First-principles data

We ran rev-vdW-DF2 on the SiCl4 adsorbate on the Si termination of NiSi2(111) with an existing CH3 adlayer (3.5 CH3 nm⁻²) (1.15 nm² cell) and found that its chlorine–silicon bond length in the adsorbate is 2.04 Å.